When the Nb-Pd compound NbPd (space group No. 51) is calculated with PBEsol, the heat of formation is -0.3 eV per atom.
When ordered AuBr₀.₅I₀.₅ (space group No. 101) is calculated with r2SCAN+D3(BJ), the heat of formation is -0.2 eV per atom.
When ordered Ta₁.₅Nb₀.₅HfC₃ (space group No. 156) is calculated with HSE06, the heat of formation is -0.9 eV per atom.
We ran AM05 on BaCrSO (space group No. 11) (remark: doubtful: it includes the strain energy of another functional's geometry) and found that its heat of formation is -1.7 eV per atom.
When ordered PbSnSe₀.₅S₀.₅Te (space group No. 6) is calculated with BLYP, the heat of formation is -0.4 eV per atom.
We ran LDA on the lanthanum yttrium tin oxide La₂Y₂Sn₂O (space group No. 139) and found that its heat of formation is -1.6 eV per atom.
When the Au-Ag-In-Sn compound Au₂AgIn₂Sn (space group No. 115) is calculated with LAK (remark: doubtful: it includes the strain energy of another functional's geometry), the heat of formation is -0.1 eV per atom.
We ran rev-vdW-DF2 on B₃N₂Sb (space group No. 155) and found that its heat of formation is -0.4 eV per atom.